Calculated properties

Crystal, Symmetry, Theory, net magnetic moment μ [μ_B/atom]
La-Zn-Al compound LaZnAl, C2/m, DFT (r2SCAN), 0.0
Ta-Ru compound Ta₂Ru, I4/mmm, DFT-PBEsol, 0.0
LaP3O9, C2221, r²SCAN+rVV10, 0.0
cerium protactinium oxide CePa₂O₇, Immm, r²SCAN+rVV10, 0.0